formula & symmetry & case & theory & remark & E_surf [J/m2] & observed \\
\hline
Sr2PbO4-type Mn₂GeO₄ (101) surface & - & - & r2SCAN+U & - & 1.01 & - \\
Mn4Fe2Ga3 & P-3m1 & (11-20) surface & DFT-r2SCAN & - & 1.46 & - \\
rhombohedral Hf₃Li₅Se₈ (022̄1) surface & R3̄m & - & r2SCAN+rVV10 & - & 0.73 & - \\
monoclinic Sr₄LaO₁₀B₃ (201̄) surface & Cm & - & DFT-r2SCAN & - & 0.66 & - \\
triclinic C₁₆H₁₂N₂ClF (010) surface & P1̄ & - & r2SCAN+rVV10 & - & 0.12 & - \\
Co2AlSi & Fm-3m & (111) surface & DFT-r2SCAN & - & 2.31 & - \\
hexagonal ZnTe (213̄0) surface & P6₃mc & - & r2SCAN+rVV10 & - & 0.40 & ZnTe (F-43m): surface energy = 0.56 J/m² ((110) face, fracture energy, fracture experiments) \\
hexagonal Co₄FeTh (213̄0) surface & P6̄m2 & - & DFT-r2SCAN & - & 1.91 & - \\
Mn3CuAl4 & Pmmm & (111) surface & DFT-r2SCAN & - & 1.67 & - \\
rhombohedral VTiO₃ (101̄4) surface & R3̄ & - & DFT-r2SCAN & - & 1.45 & - \\
monoclinic Al₂ZnSe₂S₂ (111̄) surface & C2 & - & DFT-r2SCAN & may be polar & 0.58 & - \\
L21 SnPd₂Tm (331) surface & - & - & r2SCAN+rVV10 & - & 1.52 & - \\
orthorhombic CrCdO₄ (111) surface & Cmcm & spin polarization neglected & DFT-r2SCAN & - & 0.57 & - \\
delta′-Ti₂N (100) surface & I4₁/amd & - & DFT-r2SCAN & - & 2.04 & - \\
G-phase Co₁₆Hf₆Si₇ (111) surface & - & - & DFT-r2SCAN & - & 2.55 & - \\
trigonal ZrGe₂O₆ (112̄0) surface & P3̄1m & - & DFT-r2SCAN & - & 1.41 & - \\